Ga4TaNb3O16 (C2)
functional: GGA-PBEsol
cell volume per atom: 11 Å³/atom

Ge₂S₈SiSn (P-4, #81)
functional: GGA-PBEsol
formation enthalpy: -0.4 eV atom⁻¹